When IrPd3 (Pm-3m) is calculated with PW91, the calculated E_gap is 0.00 eV. When MgCu2S2 (I4/mmm, no. 139) is calculated with r²SCAN+rVV10, the calculated E_gap is 0.36 eV. When Hf3ZrN4 (Pm-3m) is calculated with LDA, the calculated E_gap is 0.00 eV. When cubic rhenium trioxide is calculated with r2SCAN, the lowest zone-center optical phonon frequency (negative if imaginary) is 358.9 cm-1, the electron-phonon coupling strength λ is 0.216 and the electronic mean free path at room temperature is 24.35 nm.